[r²SCAN+rVV10] Tl6SnBr8 (space group R-3): n(Tl 6s) per atom summed over filled states = 1.9, barycentre of the filled part of the Tl 6s band referenced to the valence band edge E_v = -3.92 eV, n(Tl 6p) per atom summed over filled states = 0.8, n(Sn 5s) per atom summed over filled states = 1.9, barycentre of the filled part of the Sn 5s band referenced to the valence band edge E_v = -4.86 eV, n(Sn 5p) per atom summed over filled states = 1.5
[r²SCAN+U+rVV10] KCoScBr6 (space group C2): n(K 3p) per atom summed over filled states = 6.0, barycentre of the filled part of the K 3p band referenced to the valence band edge E_v = -11.95 eV, n(Co 3d) per atom summed over filled states = 7.3, barycentre of the filled part of the Co 3d band referenced to the valence band edge E_v = -3.16 eV, n(Sc 3d) per atom summed over filled states = 1.5, n(Br 4p) per atom summed over filled states = 5.5
[r²SCAN+rVV10] Cs2PaNpSe6 (space group Fm-3m): n(Cs 5p) per atom summed over filled states = 6.0, Cs 5p-band center vs. E_F (occupied states) = -7.61 eV, n(Pa 6d) per atom summed over filled states = 2.9, n(Pa 5f) per atom summed over filled states = 1.8, Pa 5f-band center vs. E_F (occupied states) = -1.26 eV, n(Np 6d) per atom summed over filled states = 2.5
[r²SCAN+U] BeFeF5 (space group Pnma): n(Fe 3d) per atom summed over filled states = 5.5, barycentre of the filled part of the Fe 3d band referenced to the valence band edge E_v = -4.58 eV, n(F 2p) per atom summed over filled states = 5.7, barycentre of the filled part of the F 2p band referenced to the valence band edge E_v = -1.75 eV
[DFT-r2SCAN] PbSbO2Br (space group Cmcm): n(Sb 5p) per atom summed over filled states = 1.6, barycentre of the filled part of the Sb 5p band referenced to the valence band edge E_v = -3.61 eV, n(O 2p) per atom summed over filled states = 5.0, barycentre of the filled part of the O 2p band referenced to the valence band edge E_v = -3.37 eV, n(Br 4p) per atom summed over filled states = 5.5, barycentre of the filled part of the Br 4p band referenced to the valence band edge E_v = -1.84 eV
[DFT-r2SCAN] Ba3Pt2Sn4 (space group C2/m): n(Sn 5p) per atom summed over filled states = 3.2, Sn 5p-band center vs. E_F (occupied states) = -2.36 eV
[DFT-r2SCAN] IrPtGa2 (space group P4/mmm): n(Ir 5d) per atom summed over filled states = 8.1, Ir 5d-band center vs. E_F (occupied states) = -3.25 eV, n(Pt 5d) per atom summed over filled states = 8.9, Pt 5d-band center vs. E_F (occupied states) = -4.38 eV, n(Ga 4s) per atom summed over filled states = 1.0, Ga 4s-band center vs. E_F (occupied states) = -8.31 eV
[DFT-r2SCAN] CaCo2B2 (space group I4/mmm): n(Co 3d) per atom summed over filled states = 7.9, Co 3d-band center vs. E_F (occupied states) = -2.40 eV, n(B 2p) per atom summed over filled states = 2.7, B 2p-band center vs. E_F (occupied states) = -3.47 eV
[DFT-r2SCAN] Hf6Sn2As (space group P-62m): n(As 4s) per atom summed over filled states = 1.4, As 4s-band center vs. E_F (occupied states) = -12.66 eV, n(As 4p) per atom summed over filled states = 3.6, As 4p-band center vs. E_F (occupied states) = -4.81 eV
[DFT-r2SCAN] AgCrSe2 (space group R3m): n(Ag 4d) per atom summed over filled states = 9.9, barycentre of the filled part of the Ag 4d band referenced to the valence band edge E_v = -3.67 eV, n(Cr 3d) per atom summed over filled states = 4.7, barycentre of the filled part of the Cr 3d band referenced to the valence band edge E_v = -2.19 eV, n(Se 4p) per atom summed over filled states = 4.7, barycentre of the filled part of the Se 4p band referenced to the valence band edge E_v = -3.05 eV
[DFT-r2SCAN] Sr2LaIrO6 (space group P21/c): n(O 2p) per atom summed over filled states = 5.0, O 2p-band center vs. E_F (occupied states) = -3.45 eV
[DFT-r2SCAN] AgBiS2 (space group R-3m): n(Ag 4d) per atom summed over filled states = 9.9, barycentre of the filled part of the Ag 4d band referenced to the valence band edge E_v = -3.37 eV, n(Bi 6s) per atom summed over filled states = 2.0, barycentre of the filled part of the Bi 6s band referenced to the valence band edge E_v = -10.53 eV, n(Bi 6p) per atom summed over filled states = 2.2, n(S 3p) per atom summed over filled states = 4.8